{"compound": "In2NbVO8", "space_group": "P2", "method": "GGA-PBEsol", "Voigt–Reuss–Hill shear modulus [GPa]": 56.10, "Hill-averaged Young's modulus [GPa]": 151.7, "highest zone-center phonon frequency of the computed cell [cm⁻¹]": 798.7, "Poisson's ratio (Voigt–Reuss–Hill average)": 0.352, "longitudinal wave speed c_L in a polycrystal [km/s]": 6.391, "polycrystalline transverse sound velocity [km/s]": 3.053}
{"compound": "CaPbO₂S", "space_group": "P4mm", "system": "constrained to the CaSnO₂S lattice", "method": "GGA-PBEsol", "remark": "doubtful: the gap is so narrow that the bands may be crossed or inverted", "calculated bandgap [eV]": 0.11}